{"formula": "Zn3Al2S5Se", "sg": "R3", "case": "-1.5% biaxial strain in the (0001) plane", "xc": "EV93", "mean electronic relative permittivity": 5.074, "long-wavelength refractive index (mean over directions)": 2.252, "birefringence (extraordinary less ordinary index)": 0.032}
{"formula": "Lu2HfZrN2O4", "sg": "C2", "xc": "DD-RSH-CAM+SOC", "computed smallest direct gap [eV]": 4.861}
{"formula": "Ti3Ru intermetallic", "sg": "Immm", "case": "+2% isotropic strain within the (001) plane", "xc": "HSE06 hybrid DFT", "computed band gap [eV]": 0.00}
{"formula": "Cd3HgSTe3", "sg": "Pm", "xc": "r²SCAN-L", "volume [Å³/atom]": 33.0}
{"formula": "SbSeCl", "sg": "C2/m", "xc": "HSE06+D3", "lattice constant a [Å]": 12.71, "lattice constant b [Å]": 3.942, "lattice constant c [Å]": 8.604, "density [g/cm³]": 4.633, "mean distance to the nearest neighbour [Å]": 2.666, "β of the conventional cell [°]": 128.3}
{"formula": "HgBeZnTe3", "sg": "P3m1", "xc": "DFT-LDA", "volume [Å³/atom]": 27.0}
{"formula": "Ta2V2CN", "sg": "P-3m1", "xc": "r²SCAN+SOC", "computed band gap [eV]": 0.00}
{"formula": "Ge3C", "sg": "R-3m", "xc": "GFN1-xTB (tight binding)", "volume [Å³/atom]": 19.1}